At the r2SCAN level, Y substituting for Zr in Zr2Si [I4/mcm] (25% Y) shows a density of states within about 0.4 eV of the Fermi level of 0.844 states/eV per atom.

At the HSE06 level, the V(Au)^× defect in tetragonal AuCu2S4Si [#121] (32-atom supercell) (remark: doubtful: the average over energy may be far from the value at the Fermi level itself, and can even change the other way) shows a density of states within about 0.4 eV of the Fermi level of 0.460 states/eV per atom.

At the r2SCAN+D3(BJ) level, tetragonal Ag2Al9Ti [#123] shows a density of states within about 0.4 eV of the Fermi level of 0.393 states/eV per atom.

According to LDA, a neutral Sn interstitial in SiSn [P2/m] (24-atom cell) has a density of states within about 0.4 eV of the Fermi level of 0.369 states/eV per atom.

According to BEEF-vdW, the V(Ni)^× defect (site 3 of 4) in tetragonal Hf2Ni9Sn [#123] (48-atom supercell) has a density of states within about 0.4 eV of the Fermi level of 0.330 states/eV per atom.

According to HSE06, the Ca(Ti)^× defect in tetragonal CaIr2Ti2 [#139] (25-atom supercell) has a density of states within about 0.4 eV of the Fermi level of 0.531 states/eV per atom.

At the r2SCAN+D3(BJ) level, the V(Te)^× defect in a sheet of GeTe3Ti (30-atom supercell) shows a density of states within about 0.4 eV of the Fermi level of 0.278 states/eV per atom, a spin polarisation near the Fermi level of 74.36 %, a net spin moment of the cell of 5.995 μB and a largest spin moment on one atom of 1.042 μB.

At the mBEEF level, the C(i)^× defect in tetragonal Ge2NSc2Y2 [#139] (35-atom supercell) shows a density of states within about 0.4 eV of the Fermi level of 0.468 states/eV per atom.

According to HISS, S substituting for O in Zr9Mo4O3 [P63/mmc] (1 in 6) has a density of states within about 0.4 eV of the Fermi level of 0.436 states/eV per atom.

At the PBEsol level, the Pt(Ir) defect in hexagonal Al3Ir [#194] (doped with 12.5% platinum) shows a density of states within about 0.4 eV of the Fermi level of 0.248 states/eV per atom.

According to r2SCAN, tetragonal Mg2Ru4ScZr5 [#139] has a density of states within about 0.4 eV of the Fermi level of 0.538 states/eV per atom and an energy of mixing from MgSc3Ru2 and MgZr3Ru2 in the P4/mmm structure of -0.514 meV/atom.

At the HSE06 level, the V(Sr)^× defect (4-fold site) in trigonal Bi2Sr6Zn [#157] (27-atom supercell) (remark: doubtful: the average over energy may be far from the value at the Fermi level itself, and can even change the other way) shows a density of states within about 0.4 eV of the Fermi level of 0.289 states/eV per atom.

At the HISS level, a neutral Ge vacancy (site 4 of 8) in TaMo2RuGe8 [Pm] (24-atom cell) shows a density of states within about 0.4 eV of the Fermi level of 0.279 states/eV per atom.

According to r2SCAN+SOC, the Bi(Pd) defect in cubic PdSe2 (1 in every 8 substituted) has a density of states within about 0.4 eV of the Fermi level of 0.520 states/eV per atom.

According to r2SCAN-L, orthorhombic NNb3 [#62] has a density of states within about 0.4 eV of the Fermi level of 0.518 states/eV per atom.

At the r2SCAN level, La2CoZnBi [P4/mmm] shows a density of states within about 0.4 eV of the Fermi level of 0.382 states/eV per atom.